[LAK on r2SCAN geometries] amorphous Ga-Zn oxide (Ga:Zn = 1:2), O atom (bonded to 1 Ga and 2 Zn; to 1 Ga and 3 Zn without the defect; 1.57 Å from the defect) at an O vacancy holding two H (charge +2; as one H on metal and a hydroxyl; the missing O was bonded to 2 Ga and 1 Zn; nearest metals Ga at 1.9 Å, Ga at 1.9 Å, Ga at 2.9 Å, Zn at 3.0 Å and Zn at 3.3 Å) (remark: such values missed their lab check; a learned potential made the glass): ¹⁷O NMR quadrupolar coupling parameter C_Q = 3.27 MHz
[r²SCAN] a-InGaZnO (In:Ga:Zn = 3:1:1), O atom (bonded to 3 In; 3.09 Å from the defect) at an O vacancy (charge +2; the missing O was bonded to 1 In and 2 Ga; nearest metals Ga at 2.1 Å, Ga at 2.2 Å, In at 2.8 Å, In at 3.4 Å and In at 3.5 Å) (remark: such values missed their lab check; a learned potential made the glass): ¹⁷O NMR quadrupolar coupling parameter C_Q = 3.96 MHz, quadrupolar asymmetry parameter η_Q = 0.28
[HSE06 on r2SCAN geometries] In-Ga-O in the amorphous phase (In:Ga at. ratio 2:1), O atom (bonded to 3 In and 1 Ga; 2.27 Å from the defect) at an O vacancy holding one H (charge -1; as H on metal; the missing O was bonded to 4 In; nearest metals In at 2.0 Å, In at 2.2 Å, In at 2.4 Å, In at 2.6 Å and Ga at 3.4 Å) (remark: such values missed their lab check; a learned potential made the glass; it may ionize in a larger cell; metals trap two of the electrons, and in HSE06 such forms are almost never as stable as charge +1; includes a lasting rearrangement of the glass): ¹⁷O NMR quadrupolar coupling parameter C_Q = 2.64 MHz
[r²SCAN] a-InGaZnO4 cooled at a rate of 3 × 10¹² K/s, O atom (bonded to 1 Ga and 2 Zn; 3.61 Å from the defect) at an O vacancy holding one H (charge +1; as H on metal; the missing O was bonded to 2 In and 2 Zn; nearest metals Zn at 1.9 Å, In at 2.0 Å, Zn at 2.3 Å, In at 2.4 Å and Ga at 3.4 Å) (remark: such values missed their lab check; a learned potential made the glass): ¹⁷O NMR quadrupolar coupling parameter C_Q = 5.05 MHz, quadrupolar asymmetry parameter η_Q = 0.43
[HSE06 on r2SCAN geometries] In-Ga-O in the amorphous phase (In:Ga at. ratio 3:1), O atom (bonded to 3 In at 2.08 to 2.12 Å), pristine structure from quench run 5 (remark: such values missed their lab check; a learned potential made the glass): ¹⁷O NMR quadrupolar coupling parameter C_Q = 4.20 MHz
[HSE06 on r2SCAN geometries] amorphous In-Ga-Zn oxide (In:Ga:Zn = 1:4:1), O atom (bonded to 2 Ga and 1 Zn at 1.84 to 2.04 Å), defect-free, quenched sample 6 (remark: such values missed their lab check; a learned potential made the glass): ¹⁷O NMR quadrupolar coupling parameter C_Q = 4.25 MHz
[HSE06 on r2SCAN geometries] amorphous In-Ga-Zn oxide (In:Ga:Zn = 1:3:2), O atom (bonded to 1 In, 2 Ga and 1 Zn; 2.81 Å from the defect) at an O vacancy holding one H (charge -1; as H on metal; the missing O was bonded to 2 Ga and 1 Zn; nearest metals Ga at 1.6 Å, Zn at 1.7 Å, Ga at 1.9 Å, Ga at 2.9 Å and Zn at 3.4 Å) (remark: such values missed their lab check; a learned potential made the glass; it may ionize in a larger cell; metals trap two of the electrons, and in HSE06 such forms are almost never as stable as charge +1): ¹⁷O NMR quadrupolar coupling parameter C_Q = 1.69 MHz
[HSE06 on r2SCAN geometries] amorphous In-Ga oxide (In:Ga = 1:1), O atom (bonded to 2 In and 1 Ga; 2.96 Å from the defect) at an O vacancy with one H 3.7 Å away (charge -1; as H on metal; the missing O was bonded to 1 In and 2 Ga; the metals nearest to the vacant site are In at 1.5 Å, In at 2.0 Å, In at 2.4 Å, In at 3.3 Å and Ga at 3.3 Å) (remark: such values missed their lab check; a learned potential made the glass; it may ionize in a larger cell; metals trap two of the electrons, and in HSE06 such forms are almost never as stable as charge +1): ¹⁷O NMR quadrupolar coupling parameter C_Q = 5.58 MHz
[r²SCAN] a-InGaZnO (In:Ga:Zn = 1:2:1), O atom (bonded to 3 Ga; 2.85 Å from the defect) at interstitial H (charge +1; as a hydroxyl; nearest metals Ga at 2.3 Å, Ga at 2.4 Å, In at 2.8 Å, Ga at 2.9 Å and In at 3.0 Å) (remark: such values missed their lab check; a learned potential made the glass; includes a lasting rearrangement of the glass; the sign means little, as η is near 1): ¹⁷O NMR quadrupolar coupling parameter C_Q = 5.58 MHz, quadrupolar asymmetry parameter η_Q = 0.94
[r²SCAN] a-InGaZnO (In:Ga:Zn = 2:3:1), O atom (bonded to 2 In, 1 Ga and 1 Zn; 3.89 Å from the defect) at interstitial H (charge -1; as H on metal; nearest metals In at 1.9 Å, In at 2.0 Å, Ga at 3.0 Å, Ga at 3.2 Å and In at 3.4 Å) (remark: such values missed their lab check; a learned potential made the glass; the structure isn't a minimum in HSE06; usually not the lowest form at this charge; the sign means little, as η is near 1): ¹⁷O NMR quadrupolar coupling parameter C_Q = 1.57 MHz, quadrupolar asymmetry parameter η_Q = 0.98
[r²SCAN] amorphous In-Ga-Zn oxide (In:Ga:Zn = 5:1:6), O atom (bonded to 4 In; 3.44 Å from the defect) at an O vacancy with one H 2.5 Å away (charge -1; as H on metal; the missing O was bonded to 3 In; the metals nearest to the vacant site are In at 1.9 Å, In at 2.2 Å, In at 2.4 Å, In at 2.5 Å and Ga at 3.6 Å) (remark: such values missed their lab check; a learned potential made the glass; it may ionize in a larger cell; metals trap two of the electrons, and in HSE06 such forms are almost never as stable as charge +1; includes a lasting rearrangement of the glass): ¹⁷O NMR quadrupolar coupling parameter C_Q = 2.29 MHz, quadrupolar asymmetry parameter η_Q = 0.73
[LAK on r2SCAN geometries] a-InGaZnO (In:Ga:Zn = 2:1:2), O atom (bonded to 2 In and 1 Ga; 3.19 Å from the defect) at an O vacancy holding one H (charge +1; as H on metal; the missing O was bonded to 1 In, 1 Ga and 1 Zn; nearest metals Ga at 1.9 Å, Zn at 2.2 Å, Zn at 2.7 Å, In at 3.0 Å and Ga at 3.7 Å) (remark: such values missed their lab check; a learned potential made the glass): ¹⁷O NMR quadrupolar coupling parameter C_Q = 5.34 MHz
[HSE06 on r2SCAN geometries] a-InGaZnO (In:Ga:Zn = 1:1:4), O atom (of a hydroxyl; neighbours Zn at 1.99 Å (which has 4 O), Ga at 2.01 Å (4 O), Zn at 2.25 Å (4 O); H at 0.992 Å; 0.99 Å from the defect) at interstitial H (charge +1; as a hydroxyl; nearest metals Zn at 2.4 Å, Ga at 2.4 Å, Zn at 2.6 Å, In at 2.7 Å and Ga at 3.3 Å) (remark: such values missed their lab check; a learned potential made the glass; includes a lasting rearrangement of the glass; the sign means little, as η is near 1): ¹⁷O NMR quadrupolar coupling parameter C_Q = 5.10 MHz, quadrupolar asymmetry parameter η_Q = 0.89
[r²SCAN] In-Zn-O in the amorphous phase (In:Zn at. ratio 1:2), O atom (bonded to 1 In and 2 Zn at 1.94 to 2.10 Å), pristine structure from quench run 6 (remark: such values missed their lab check; a learned potential made the glass): ¹⁷O NMR quadrupolar coupling parameter C_Q = 3.56 MHz, quadrupolar asymmetry parameter η_Q = 0.38
[r²SCAN] Ga-Zn-O in the amorphous phase (Ga:Zn at. ratio 1:1), O atom (bonded to 1 Ga and 2 Zn; 3.41 Å from the defect) at an O vacancy holding two H (charge +2; as one H on metal and a hydroxyl; the missing O was bonded to 2 Ga and 1 Zn; nearest metals Zn at 1.7 Å, Ga at 1.8 Å, Ga at 3.0 Å, Ga at 3.1 Å and Ga at 3.6 Å) (remark: such values missed their lab check; a learned potential made the glass; includes a lasting rearrangement of the glass): ¹⁷O NMR quadrupolar coupling parameter C_Q = 5.14 MHz, quadrupolar asymmetry parameter η_Q = 0.41
[r²SCAN] glassy Ga2O3, O atom (bonded to 3 Ga; 3.48 Å from the defect) at an O vacancy (charge +2; the missing O was bonded to 4 Ga; nearest metals Ga at 2.0 Å, Ga at 2.1 Å, Ga at 2.5 Å, Ga at 2.7 Å and Ga at 3.1 Å) (remark: such values missed their lab check; a learned potential made the glass): ¹⁷O NMR quadrupolar coupling parameter C_Q = 6.39 MHz, quadrupolar asymmetry parameter η_Q = 0.60